Calculated properties

Mg2Pb3S5 (C2/m), Na substituting for Mg, 1 in 6 | hybrid DFT (HSE06) (remark: doubtful: it includes the strain energy of another functional's geometry) | substitution energy 1.3 eV
CrRhAs (P31m), vanadium atom occupying a chromium lattice site, 1 in every 9 substituted | DFT (r2SCAN) (remark: not the ground state) | substitution energy -0.2 eV
TiMo11 (C2/m), hafnium atom occupying a molybdenum lattice site (site 4 of 5), 1 in every 33 substituted | AM05 (remark: doubtful: it includes the strain energy of another functional's geometry) | substitution energy 0.1 eV
TiW7 (P-4m2), niobium atom occupying a titanium lattice site, 1 in every 4 substituted | r2SCAN+SOC (remark: doubtful: it includes the strain energy of another functional's geometry) | substitution energy 0.1 eV
In4Te2SeS (R3m), tin atom occupying an indium lattice site (site 1 of 4), 1 in every 16 substituted | vdW-DF3-opt2 (remark: doubtful: it includes the strain energy of another functional's geometry) | substitution energy 0.8 eV
SnPtS3Te (Cm), bismuth atom occupying a tellurium lattice site (site 1 of 2), 1 in every 4 substituted | DFT (r2SCAN) (remark: doubtful: it includes the strain energy of another functional's geometry) | substitution energy 0.4 eV
V3Mo4 (R-3), tungsten atom occupying a molybdenum lattice site (next to 2 Mo and 6 V), 1 in every 16 substituted | OFR2 (remark: doubtful: it includes the strain energy of another functional's geometry) | substitution energy 0.1 eV
Ca2IrGaO6 (C2/m), aluminum atom occupying a gallium lattice site, 1 in every 4 substituted | DFT (r2SCAN) | substitution energy -3.2 eV